First-principles data

a collision-limit estimate on PBE0-D3(BJ) run on gas-phase reaction SeH(NHtBu) → SeH + NHtBu (remark: not checked against measurements) finished: log10 of an upper bound on the high-pressure rate constant in s⁻¹ at 200 °C = -5.9, log10 of an upper bound on the high-pressure rate constant in s⁻¹ at 300 °C = -1.7, log10 of an upper bound on the high-pressure rate constant in s⁻¹ at 400 °C = 1.2
a collision-limit estimate on CCSD(T)//PBE0-D3(BJ) run on gas-phase reaction ZrCl3(OMe) → ZrCl3 + OMe (remark: not checked against measurements) finished: log10 of an upper bound on the high-pressure rate constant in s⁻¹ at 200 °C = -35.6, log10 of an upper bound on the high-pressure rate constant in s⁻¹ at 300 °C = -26.1, log10 of an upper bound on the high-pressure rate constant in s⁻¹ at 400 °C = -19.5
a collision-limit estimate on PBE0-D3(BJ) run on gas-phase reaction ReCp(CO)2(SMe2) → ReCp(CO)2 + Me2S (remark: not checked against measurements) finished: log10 of an upper bound on the high-pressure rate constant in s⁻¹ at 200 °C = -4.2, log10 of an upper bound on the high-pressure rate constant in s⁻¹ at 300 °C = -0.2, log10 of an upper bound on the high-pressure rate constant in s⁻¹ at 400 °C = 2.6
a collision-limit estimate on CCSD(T)//PBE0-D3(BJ) run on gas-phase reaction MgH2 → MgH + H (remark: not checked against measurements) finished: log10 of an upper bound on the high-pressure rate constant in s⁻¹ at 200 °C = -16.2, log10 of an upper bound on the high-pressure rate constant in s⁻¹ at 300 °C = -10.5, log10 of an upper bound on the high-pressure rate constant in s⁻¹ at 400 °C = -6.5
a collision-limit estimate on PBE0-D3(BJ) run on gas-phase reaction Ru(CO)4(SMe2) → Ru(CO)3(SMe2) + CO (remark: not checked against measurements) finished: log10 of an upper bound on the high-pressure rate constant in s⁻¹ at 200 °C = 3.8, log10 of an upper bound on the high-pressure rate constant in s⁻¹ at 300 °C = 6.3, log10 of an upper bound on the high-pressure rate constant in s⁻¹ at 400 °C = 8.0
a collision-limit estimate on ωB97M-V//PBE0-D3(BJ) run on gas-phase reaction Hf(MeCp)(NMe2)3 → Hf(MeCp)(NMe2)2 + NMe2 (remark: not checked against measurements) finished: log10 of an upper bound on the high-pressure rate constant in s⁻¹ at 200 °C = -21.3, log10 of an upper bound on the high-pressure rate constant in s⁻¹ at 300 °C = -14.1, log10 of an upper bound on the high-pressure rate constant in s⁻¹ at 400 °C = -9.0
a collision-limit estimate on ωB97M-V//PBE0-D3(BJ) run on the gas-phase reaction Ga(iPr-fmd)3 → Ga(iPr-fmd)2 + iPr-fmd, iPr-fmd: N,N'-diisopropylformamidinato (remark: not checked against measurements) finished: log10 of an upper bound on the high-pressure rate constant in s⁻¹ at 200 °C = -18.0, log10 of an upper bound on the high-pressure rate constant in s⁻¹ at 300 °C = -10.9, log10 of an upper bound on the high-pressure rate constant in s⁻¹ at 400 °C = -6.0
a collision-limit estimate on r²SCAN-D4//PBE0-D3(BJ) run on gas-phase reaction TiF4(NH2Me) → TiF4 + MeNH2 (remark: not checked against measurements) finished: log10 of an upper bound on the high-pressure rate constant in s⁻¹ at 200 °C = 7.9, log10 of an upper bound on the high-pressure rate constant in s⁻¹ at 300 °C = 9.6, log10 of an upper bound on the high-pressure rate constant in s⁻¹ at 400 °C = 10.8